First-principles data

| Formula | Symmetry | Case | Theory | Remark | Result | experimental value |
|---|---|---|---|---|---|---|
| RbHfZr2TaN5 | R3m | - | DFT (r2SCAN) | - | ΔH_f -1.52 eV atom⁻¹ | - |
| Mg2Ti6C7 | Fm-3m | - | DFT (r2SCAN) | the magnetic order is undecided | magnetic moment 0.13 μB/atom | - |
| K2ZnH2Te | Pmmn | - | r2SCAN+rVV10 | - | bulk modulus 21 GPa | - |
| Hf9Si8N16 | P63/mcm | - | DFT (r2SCAN) | - | shear modulus 95 GPa; elastic modulus 241 GPa | - |
| Ba2CoSbO6 | Amm2 | neutral O vacancy | r2SCAN+U | - | change in net magnetic moment per vacancy 2 μ_B | - |
| Ba3PtAu2Al9 | P4/nmm | - | DFT (r2SCAN) | - | atomic volume 22.7 Å^3/atom | - |
| ScSCl | Pmmn | - | r2SCAN+rVV10 | - | computed electronic band gap 2.35 eV | - |
| NaY2Al3Hf2O12 | I41/acd | - | an estimate of Ce³⁺'s light (r2SCAN+U ΔSCF and a learned potential's force constants, scaled to measurement) | - | est. Ce(III) 5d-to-4f transition energy in emission 2.83 eV | - |
| KPO3 | P213 | - | DFT (r2SCAN) | - | bulk modulus 25 GPa | - |
| Fe2RuIr | Fm-3m | - | DFT (r2SCAN) | - | computed electronic band gap 0.00 eV | - |
| CsFeTi2O6 | Immm | - | r2SCAN+U | - | bulk modulus 76 GPa | - |
| MgTa2F12·2H2O | P-1 | spin polarisation off | r2SCAN+rVV10 | - | atomic volume 12.3 Å^3/atom | - |
| LiAlSiC2 | P21/c | - | hybrid DFT (HSE06) | - | computed minimum direct band gap 2.79 eV | - |
| CsGa2RuO6 | Cmcm | - | r2SCAN+rVV10 | - | largest local moment 1.60 μ_B; volume magnetization μ_0M 0.00 T; energy change from FM to the most stable non-FM ordering -73 meV per magnetic atom | - |
| Ca4Al6O12(O2) | Fmm2 | (113) face | DFT (r2SCAN) | may be polar | surface energy per unit area 1.56 J m⁻² | - |
| MgSe | Cmcm | - | r2SCAN+rVV10 | - | ΔH_f -1.41 eV atom⁻¹ | MgSe (NaCl type (B1), Fm-3m): formation enthalpy = -272 kJ/mol, or -1.41 eV/atom (298 K) |